With HSE06 on r2SCAN+rVV10 geometries, we obtain for Ruddlesden-Popper Ca3Zr2O7 ((001) film at 0% biaxial strain, space group Cmc21) (remark: not checked against measurements) a calculated energy band gap of 5.67 eV. With r2SCAN+rVV10, we obtain for monoclinic P21/c HfO₂ co-doped with Al (6.25%) and Nb (6.25%) on the cation sublattice (zero pressure, one Hf₂₈Al₂Nb₂O₆₄ SQS) (remark: not checked against measurements) a calculated energy band gap (counting any defect levels) of 3.44 eV. Calculations on cobalt trifluoride in R-3c, No. 167 with RPBE//rev-vdW-DF2 (remark: open d shells are described poorly without a U; on a k-mesh that can miss the band edges) yield a calculated energy band gap of 0.65 eV. Calculations on a parallel bilayer of ZrSe2 in AbC BcA stacking (sites lettered from the bottom, anions in capitals) with HSE06 on r2SCAN+rVV10 geometries (remark: not checked against measurements) yield a calculated energy band gap of 1.05 eV. Calculations on Ti-doped polar orthorhombic ZrO₂ (Pca2₁) with Ti on 12.5% of cation sites ((001) film, equibiaxial strain +2%, one SQS realization, cell contents Zr₂₈Ti₄O₆₄) with LDA (remark: not checked against measurements) yield a calculated energy band gap (counting any defect levels) of 2.99 eV. Calculations on (Zn, W) co-doped TiO₂ in the α-PbO₂ structure (1 Zn and 1 W on Ti sites per 8 f.u.) (lowest-energy config. found, stress σ = 0, s.g. C2) with HSE06 on r2SCAN+rVV10 geometries (remark: not checked against measurements; the α-PbO2-type cell's phonons weren't tested) yield a calculated energy band gap of 3.89 eV. Calculations on wurtzite AlN with Mg on 8.33% of the cation sites and Zr on 8.33% of the cation sites ((0001) film at -2% biaxial strain, one quasi-random Al40Mg4Zr4N48 cell) with HSE06 on r2SCAN+rVV10 geometries (remark: this method missed its lab check) yield a calculated energy band gap (counting any defect levels) of 3.79 eV. Calculations on Sc,F-codoped monoclinic HfO₂ (P21/c) with Sc on 12.5% of cation sites and F on 6.25% of anion sites (zero pressure, one Hf₂₈Sc₄O₆₀F₄ SQS) with HSE06 (remark: not checked against measurements) yield a calculated energy band gap (counting any defect levels) of 5.85 eV. With HSE06 on r2SCAN+rVV10 geometries, we obtain for monoclinic (P21/c) ZrO2 with Sc on 6.25% of the cation sites and compensating vacancies on 1.56% of the O sites (clamped to the polar phase's (001) plane at -2% biaxial strain, in its own lowest orientation, one quasi-random Zr30Sc2O63 cell) (remark: not checked against measurements) a calculated energy band gap (counting any defect levels) of 5.06 eV. With HSE06 on r2SCAN+rVV10 geometries, we obtain for Sr-Sn co-doped wurtzite GaN with 8.33% Sr and 8.33% Sn on the cation sites (zero pressure, one Ga₄₀Sr₄Sn₄N₄₈ SQS) (remark: this method missed its lab check) a calculated energy band gap (counting any defect levels) of 2.14 eV. With r2SCAN, we obtain for Ti-doped tetragonal HfO₂ (P42/nmc) with 9.38% of the cation sites substituted (zero pressure, one Hf₂₉Ti₃O₆₄ SQS) (remark: not checked against measurements; the tetragonal cell is distorted, and is tetragonal only on average) a calculated energy band gap (counting any defect levels) of 3.81 eV. With HSE06 on r2SCAN+rVV10 geometries, we obtain for layered hexagonal AlN (layers constrained to be planar) co-doped with 8.33% Be on the cation sublattice and 8.33% O on the anion sublattice (zero pressure, one Al₄₄Be₄N₄₄O₄ SQS) (remark: this method missed its lab check) a calculated energy band gap (counting any defect levels) of 4.75 eV. With HSE06 on r2SCAN+rVV10 geometries, we obtain for Si-doped polar orthorhombic HfO₂ (Pca2₁) with Si on 6.25% of cation sites ((111)-oriented film at +1% biaxial strain, single Hf₃₀Si₂O₆₄ special quasirandom structure, lowest unconstrained polarization-switching path found for 32 formula units) (remark: the saddle is unconfirmed) a calculated energy band gap (at the transition state) of 6.19 eV. With HSE06 on r2SCAN+rVV10 geometries, we obtain for Y-substituted polar orthorhombic ZrO₂ with Y on 6.25% of cation sites and 1.56% of the O sites vacant to compensate it ((111) film with εxx = εyy = +2% in the film plane, one Zr₃₀Y₂O₆₃ SQS supercell, all polar units switched together via the tetragonal phase) (remark: the tetragonal structure is distorted) a calculated energy band gap (at the transition state) of 5.13 eV. Calculations on layered hexagonal (held flat) GaN with O on 6.25% of anion sites and compensating vacancies on 2.08% of cation sites (Ga₄₇N₄₅O₃ supercell, zero stress) with HSE06 on r2SCAN+rVV10 geometries (remark: this method missed its lab check) yield a calculated energy band gap (counting any defect levels) of 2.82 eV. With HSE06 on r2SCAN+rVV10 geometries, we obtain for Mg/V co-substituted AlN in the layered hexagonal phase, kept flat, with cation-site fractions of 16.7% and 8.33%, respectively (zero pressure, one Al₃₆Mg₈V₄N₄₈ SQS) (remark: this method missed its lab check) a calculated energy band gap (counting any defect levels) of 0.89 eV. Calculations on Sb-substituted polar orthorhombic Hf₀.₅Zr₀.₅O₂ with Sb on 6.25% of cation sites and 1.56% of the O sites vacant to compensate it (zero pressure, one Hf₁₅Zr₁₅Sb₂O₆₃ SQS) with r2SCAN+rVV10 (remark: not checked against measurements) yield a calculated energy band gap (counting any defect levels) of 2.57 eV. With r2SCAN, we obtain for t-phase ZrO₂ (P42/nmc) with 3.12% Ba (cation-site basis) and 1.56% compensating O vacancies (O-site basis) (εxx = εyy = 0% referred to the polar phase's (001) plane, this phase's own lowest-energy orientation, one SQS realization, Zr₃₁BaO₆₃) (remark: not checked against measurements; the tetragonal cell has distorted in this method) a calculated energy band gap (counting any defect levels) of 4.47 eV. With HSE06 on r2SCAN+rVV10 geometries, we obtain for Ce-doped monoclinic ZrO₂ (P21/c) with 6.25% of cation sites substituted (εxx = εyy = +2% referred to the polar phase's (001) plane, this phase's own lowest-energy orientation, one SQS realization, Zr₃₀Ce₂O₆₄) (remark: not checked against measurements) a calculated energy band gap (counting any defect levels) of 4.09 eV. Calculations on monoclinic (P21/c) HfO2 (clamped to the polar phase's (001) plane at +2% biaxial strain, in its own lowest orientation) with HSE06 on r2SCAN+rVV10 geometries (remark: not checked against measurements) yield a calculated energy band gap of 5.70 eV. With HSE06 on r2SCAN+rVV10 geometries, we obtain for Pca2_1 ZrO₂:Sn with 6.25% Sn on the cation sublattice and 1.56% uncompensated O vacancies on the O sublattice (zero pressure, one Zr₃₀Sn₂O₆₃ SQS) (remark: not checked against measurements) a calculated energy band gap (counting any defect levels) of 3.43 eV. With HSE06 on r2SCAN+rVV10 geometries, we obtain for polar orthorhombic (Pca21) HfO2 with Al on 6.25% of the cation sites and compensating vacancies on 1.56% of the O sites ((111) film at -1% biaxial strain, one quasi-random Hf30Al2O63 cell, uniform polarization reversal with oxygen crossing the cation planes, through Pbcm) a calculated energy band gap (at the transition state) of 5.15 eV. Calculations on Ti-doped monoclinic HfO₂ (P21/c) with 6.25% of cation sites substituted (εxx = εyy = -3% referred to the polar phase's (111) plane, this phase's own lowest-energy orientation, one SQS realization, Hf₃₀Ti₂O₆₄) with PBEsol (remark: not checked against measurements; the monoclinic phase is strongly distorted) yield a calculated energy band gap (counting any defect levels) of 3.27 eV. With r2SCAN+rVV10, we obtain for a 180° wall with an (100) wall plane in the polar o-phase (Pca2_1) of ZrO₂ (-2% biaxial strain orthogonal to the polarization axis, tetragonal pattern maintained and polar layers in register) (remark: not checked against measurements) a calculated energy band gap (of a single domain, on the supercell's k-mesh) of 4.37 eV, a calculated energy band gap (with the walls, on the supercell's k-mesh) of 4.30 eV, a VBM energy measured from the VBM of a single domain of 0.05 eV and a CBM shift with respect to the single domain of -0.02 eV. With HSE06, we obtain for t-phase Hf₀.₅Zr₀.₅O₂ (P42/nmc) with 6.25% Eu (cation-site basis) and 1.56% compensating O vacancies (O-site basis) (zero pressure, one Hf₁₅Zr₁₅Eu₂O₆₃ SQS) (remark: not checked against measurements; the tetragonal cell is distorted, and is tetragonal only on average; 4f levels left out) a calculated energy band gap (counting any defect levels) of 5.76 eV. With PBEsol, we obtain for wurtzite Al₀.₆₇Sc₀.₃₃N doped with Mg on 6.25% of cation sites and charge-compensated by vacancies on 2.08% of the N sites (zero pressure, one Al₂₉Sc₁₆Mg₃N₄₇ SQS) (remark: the same calculation in HSE06 missed its lab check) a calculated energy band gap (counting any defect levels) of 1.49 eV. With PBEsol, we obtain for an anatase TiO₂ supercell of 8 formula units with 4 Ti replaced by In and 2 O vacancies (lowest-energy configuration found, relaxed to zero stress, space group C2/m) (remark: not checked against measurements; the anatase cell is partly reconstructed) a calculated energy band gap of 3.22 eV. Calculations on a 4-layer stack of BN in Ab Bc Ab Ba stacking (anion positions in capital letters, lowest atomic plane first) with HSE06 on r2SCAN+rVV10 geometries (remark: not checked against measurements) yield a calculated energy band gap of 5.66 eV. With r2SCAN, we obtain for wurtzite AlN with Mg on 37.5% of the cation sites and W on 12.5% of the cation sites (stress-free, one quasi-random Al24Mg18W6N48 cell) (remark: the same calculation in HSE06 missed its lab check) a calculated energy band gap (counting any defect levels) of 0.25 eV. With HSE06 on r2SCAN+rVV10 geometries, we obtain for perovskite-phase LaAlO₃ (epitaxial (110) film, 0% in-plane biaxial strain, R-3c symmetry) (remark: not checked against measurements; its symmetry isn't settled) a calculated energy band gap of 5.30 eV. With r2SCAN, we obtain for wurtzite AlN with Be on 12.5% of the cation sites and Hf on 12.5% of the cation sites (stress-free, one quasi-random Al36Be6Hf6N48 cell) (remark: the same calculation in HSE06 missed its lab check) a calculated energy band gap (counting any defect levels) of 2.86 eV. With r2SCAN+rVV10, we obtain for P21/c ZrO₂ with 18.8% of the cations replaced by Cr, charge-balanced by O vacancies at 4.69% site concentration (zero pressure, one Zr₂₆Cr₆O₆₁ SQS) (remark: not checked against measurements) a calculated energy band gap (counting any defect levels) of 1.28 eV.